First-principles data

AlIn2Sb3 [Imm2, #44] | SOGGA (remark: doubtful: it includes the strain energy of another functional's geometry) | heat of formation: 0.02 eV/atom
Ir3Zn [I4/mmm] | PET-OMAD-S (machine-learned potential) | heat of formation: -0.06 eV/atom
HfZr2Co9 [R-3m, #166] | r2SCAN | heat of formation: -0.06 eV/atom
AgNb3O8 [Cm, #8] | PBEsol | heat of formation: -2.31 eV/atom
MgRh6SiAs3 [P-6m2, #187] | r2SCAN | heat of formation: -0.68 eV/atom
InAl2As3 [Cc, #9] | r2SCAN | heat of formation: -0.55 eV/atom
Al2B2P3Sb [R3m, #160] | r2SCAN | heat of formation: -0.24 eV/atom
InGeS3 [P-31m, #162], 2D form, number of layers: 1 | MS0 (remark: doubtful: it includes the strain energy of another functional's geometry) | heat of formation: -0.47 eV/atom
Ac2SiBr2 [P-3m1], sheet, 1 layer | rVV10 | heat of formation: -1.47 eV/atom
Mn2FePtNi6Pd2 [P1, #1] | HSE06 (remark: doubtful: it includes the strain energy of another functional's geometry) | heat of formation: -0.36 eV/atom
Nb12Ga6BC5 [P-31m, #162] | optB88-vdW (remark: doubtful: it includes the strain energy of another functional's geometry) | heat of formation: -0.57 eV/atom
ZrV2 [P6_3/mmc, #194] | SevenNet-l3i5 (machine-learned potential) | heat of formation: 0.02 eV/atom
K3InBr4 [I4/mmm, #139] | r2SCAN-L | heat of formation: -1.71 eV/atom
Mg3La3Ir2Au [P-62m, #189] | PBEsol | heat of formation: -0.60 eV/atom
Pt3Ag5 [P4/mmm, #123] | BLYP (remark: doubtful: it includes the strain energy of another functional's geometry) | heat of formation: 0.07 eV/atom
NbSn2S6 [C2/m] | SOGGA (remark: doubtful: it includes the strain energy of another functional's geometry) | heat of formation: -0.59 eV/atom